At the r2SCAN level, NbN (Fm-3m) (in shear on (001) along [100], other stresses relaxed) (remark: in r2SCAN the structure is unstable, or nearly so, even before it's strained) shows a length of the most stretched Nb–N bond at 0% shear strain of 2.206 angstrom, a length of the most stretched Nb–N bond at 1.4% shear strain of 2.206 angstrom, a length of the most stretched Nb–N bond at 3.5% shear strain of 2.207 angstrom, a length of the most stretched Nb–N bond at 7% shear strain of 2.212 angstrom, a length of the most stretched Nb–N bond at 8.8% shear strain of 2.216 angstrom and a length of the most stretched Nb–N bond at 10.5% shear strain of 2.220 angstrom.